When the gas-phase addition Nb((CH3)3CN)(N(CH3)2)3 + SiH4 → NbH(SiH3NC(CH3)3)(N(CH3)2)3 is calculated with transition-state theory with Eckart tunneling on ωB97M-V//ωB97X-D3(BJ) (remark: not checked against measurements; may be far slower at low pressure), the log10 of the high-pressure-limit rate constant (cm³ molecule⁻¹ s⁻¹) at 100 °C is -23.3, the log10 of the high-pressure-limit rate constant (cm³ molecule⁻¹ s⁻¹) at 200 °C is -21.4, the log10 of the high-pressure-limit rate constant (cm³ molecule⁻¹ s⁻¹) at 300 °C is -20.1 and the log10 of the high-pressure-limit rate constant (cm³ molecule⁻¹ s⁻¹) at 400 °C is -19.1.
We ran r²SCAN+rVV10 on rescaled PBEsol geometries on cleavage through a sheet of Cu on Co sites in the (0001) plane of Co (cobalt) (#194) (copper sheet concentration 4.78/nm², equivalent to 1 in every 4 primitive planar cells, neutral supercell, split at an interlayer distance of 1.98 Å) (remark: the same calculation in PBEsol missed its lab check) and found that its segregation energy per Cu atom from the bulk to the relaxed fracture surface (negative for an embrittler) is -0.27 eV and its relative change in relaxed cleavage energy compared with the pristine crystal is -4.1 %.
When V_O defect in amorphous In-Ga-Zn oxide, In/Ga/Zn = 1/1/4 is calculated with HSE06 + transition-state theory with r²SCAN prefactors (remark: a learned potential made the glass; not checked against measurements), the σ(Ea) of the defect diffusivity across samples, q = +2, T = 100–400 °C is 0.14 eV.
We ran rev-vdW-DF2 on the reaction SiN* → N* + Si* on Al/Ni-terminated NiAl(110) and found that its dTS(N-Si), breaking bond is 2.58 Å, its rigid-slab imaginary frequency at the first-order saddle point, given as a positive number is 70 cm-1, its net Bader charge on the adsorbate in the activated complex is -1.74 e and its ZPE difference between transition state and initial state is -0.03 eV.
When the reaction [C2H5O]* + MoCl5 → Cl* + [C2H5O]MoCl4 at a full inhibitor layer of ethanol (bound by EtOH + OH* → C2H5O* + H2O; 4.7 per nm²), less one molecule per cell, on amorphous Ta2O5 with 4.7 OH per nm² (1.27 nm² cell) is calculated with r²SCAN+rVV10 (remark: not checked against measurements; in the adsorbed product the ligand only bridges to the surface; one patch of a glass that a learned potential made; the slab has a lower form), the reaction energy with the products still adsorbed, referenced to the separated reactants is -1.34 eV.
When Pd2As (#36) (r2SCAN-relaxed structure, a < c < b) is calculated with PBEsol, the mean Fermi velocity vF is 4.23 ×10⁵ m/s.
We ran rev-vdW-DF2//r²SCAN+rVV10 on the reaction SiHCl3(g) → SiCl3* + H* (dissociative adsorption; SiCl3 goes to the Si atom and H to the C atom) at two bonded surface atoms (bare Si and bare C) on 4H-SiC(11-20) with all other sites capped by H (1.07 nm² surface cell) (remark: not checked against measurements) and found that its energy of adsorption before reaction, with negative values for bound states is -0.49 eV and its reaction energy ΔE, separated reactants → product is -2.84 eV.
When an isolated system of one neutral iridium atom and one neutral platinum atom (different orbitals for different spins, lowest state found) is calculated with scalar-relativistic r²SCAN (remark: spin-contaminated, so the true ground state's may differ), the number of excess majority-spin electrons at a distance of 0.7 Å is 1.
When a C vacancy near the interface of SiO2 on 4H-SiC(1-100) (5.6 Å into the 4H-SiC from interface 1, at a site bonded to 4 Si) is calculated with HISS (remark: one site in one model; a metastable level in HSE06; not converged with the cell's size; an unsure charge correction; the same calculation in HSE06 missed its lab check), the position of the 0/-2 charge transition level relative to the valence-band maximum of 4H-SiC is 2.79 eV, the position of the -1/-2 charge transition level relative to the valence-band maximum of 4H-SiC is 2.54 eV and the position of the -2/-3 charge transition level relative to the valence-band maximum of 4H-SiC is 2.82 eV.
When the reaction Zr(CH3)3* + F* → Zr vacancy + ZrF(CH3)3(g) at a top Zr atom (originally bonded to 6 F) on β-ZrF4 (100) surface (1.54 nm² surface cell) is calculated with r²SCAN+rVV10 (remark: not checked against measurements), the E_des of the etch product is 2.72 eV.
When a Zn atom (neighbours O at 1.92, 1.97 and 1.98 Å; H at 1.65 and 1.75 Å; nearest metal Zn at 2.95 Å; 1.65 Å from the defect) at an O vacancy holding two H (charge +1; as two H on metals; the missing O was bonded to 3 In and 1 Zn; nearest metals Zn at 1.7 Å, In at 2.3 Å, In at 2.3 Å, In at 2.5 Å and Zn at 3.0 Å) in non-crystalline InGaZnO4 is calculated with HSE06 on r²SCAN geometries (remark: a learned potential made the glass; the structure isn't a minimum in HSE06; this form is never the stable one in HSE06), the integrated s spin density within the atom's PAW sphere is -0.015 electrons, the p-orbital spin population in the atom's PAW sphere is 0.000 electrons and the d component of the site-projected spin magnetisation (PAW sphere) is 0.078 electrons.
When interstitial La in zinc-blende GaAs (F-43m) (in the lowest form on its migration path) is calculated with r²SCAN (remark: this method missed its lab check), the principal value of the isotropic elastic dipole tensor, P, for q = +3 and EF = E_VBM (positive = expansive) is 22.2 eV.
When the pre-reaction complex for the gas-phase abstraction reaction NbF5 + CH3 → NbF4 + CH3F (S = 1/2) is calculated with ωB97X-D3(BJ), the length of the Nb–F bond that is cleaved in the reaction is 1.86 Å, the MBO(Nb–F) for the bond broken during the reaction is 0.94, the C-F internuclear distance for the bond formed in going from reactants to products is 2.98 Å and the Mayer bond order of the C–F bond formed in the reaction is 0.00.
We ran r²SCAN+rVV10 on the etch step (*Si)2(*SiH)SiH + MeOH(g) → (*Si)2(*SiH)Si(OCH3) + H2(g) (MeOH replacing H) on Si(100)-(2×1) surface with every surface dimer terminated by one H per atom (1.18 nm² surface cell) (remark: this method missed its lab check on barriers) and found that its reaction barrier with respect to the adsorbed reactant is 1.45 eV, its ΔETS (relative to the separated reactants) is 1.16 eV, its reverse activation barrier relative to the adsorbed products is 1.97 eV and its overall barrier including desorption (largest rise from any state to a later one) is 1.45 eV.
We ran r²SCAN ΔSCF on r²SCAN+rVV10 geometries on an O atom (bonded to H and O) of intact adsorbed H2O2 on bare (111)-oriented iridium surface (0.98 nm⁻² coverage) (remark: not checked against measurements; at best metastable, as a reacted form is lower) and found that its shift in oxygen 1s binding energy from that of oxygen bonded to hydrogen and oxygen in H2O2 vapour, once the work function of the surface without the adsorbate is added is -3.61 eV, its initial-state part of the O 1s shift (relative to O bonded to H and O in gaseous H2O2, after adding the adsorbate-free surface's work function) is 1.08 eV and its final-state (screening) part of the O 1s shift (relative to O bonded to H and O in gaseous H2O2, after adding the adsorbate-free surface's work function) is -4.69 eV.
We ran r²SCAN-D4//ωB97X-D3(BJ) on the dissociative attachment process e + ReO2 → O⁻ + ReO in the gas phase (remark: not checked against measurements; a ground state's spin is unsure; lacks the spin-orbit correction) and found that its thermochemical threshold Eth(0 K) is 5.79 eV.
When cubic rocksalt (B1) AlN with magnesium and zirconium substituting 12.5% and 12.5% of the cations, respectively (zero stress, one Al36Mg6Zr6N48 special quasirandom structure (SQS)) is calculated with HSE06 on r²SCAN+rVV10 geometries (remark: the same calculation in r2SCAN+rVV10 missed its lab check), the energy relative to the wurtzite-type (B4) structure is 168.2 meV per formula unit.
When CsCl-type IrAl is calculated with r²SCAN (remark: not checked against measurements), the electron-phonon coupling parameter is 0.0957, the λtr is 0.0638 and the logarithmic average phonon frequency ω_log is 16.1 meV.
When a Pca2_1 ZrO2 (001) slab in vacuum (6 cation layers) (polar direction c, O exchanged for NH at a coverage of 2 per 27 Å² per face, face signs follow the as-cut polarization) is calculated with r²SCAN on r²SCAN+rVV10 geometries (remark: not checked against measurements; the film left that phase as it relaxed, and what it became depends on the search; rough, as the bare film leaves this phase), the E(products) − E(reactants) per O replaced by NH when the bare slab reacts with NH3 and liberates H2O is 1.082 eV.
We ran HSE06-D3(BJ)//r²SCAN+rVV10 on the etch step *HfF5 + *O + HF(g) + H2O(g) → *HfF5-F + *O-H + H2O(g) (HF splitting its H-F bond over HfF5 and O, with H2O as the proton's relay) on fluorinated m-HfO2(-111) with 18.3 F/nm² (1.31 nm² surface cell) (remark: not checked against measurements; a barrierless path may exist; a higher saddle may lie on the way; other bonds change too; the product isn't quite the equation's; the saddle covers only a later part of the step; the saddle covers only part of the step; the saddle may be that of another motion; the surface is metastable, as it has a lower form) and found that its reverse activation barrier relative to the adsorbed products is 0.01 eV.
We ran PBEsol on P21/c Hf0.5Zr0.5O2 with 9.38% of the cations replaced by Be, charge-balanced by O vacancies at 4.69% site concentration (zero stress, one Zr15Hf14Be3O61 special quasirandom structure (SQS)) (remark: not checked against measurements) and found that its tr(ε∞)/3 is 4.85.
When the F_O defect in a-Ga-Zn-O (Ga/Zn = 2/1) (O site originally coordinated by three Ga atoms at 1.89, 1.93 and 1.96 Å) is calculated with HSE06 (relaxed in HSE06) (remark: a learned potential made the glass; not checked against measurements; one site in one model; includes a lasting rearrangement of the glass), the charge-state transition level (+/−) under the CBM is 0.02 eV.
When the aqueous reaction HOOCCOOH + Zn(OH)(OZn(OH)(H2O)2)(H2O)2 → Zn(OH)(OC(O)(C(O)(OH)))(H2O)2 + Zn(OH)2(H2O)2 (1 M undissociated species in pure water, implicit solvent only) is calculated with PBE0-D3(BJ)/SMD//B3LYP-D4 (remark: checked against only a few measurements), the ΔG at 25 °C is -17.3 kJ mol⁻¹.
When the reaction of [AuBr2(H2O)2]⁺ with Br⁻ in water to give dissolved [AuBr3(H2O)] and H2O is calculated with LC-ωPBE-D3(BJ)/SMD//B3LYP-D4 with no outer waters (remark: the same calculation in ωB97M-V/SMD missed its lab check; the method's mean absolute error on like measurements is 8.8 log units), the log10 K_assoc at T = 25 °C is 19.6.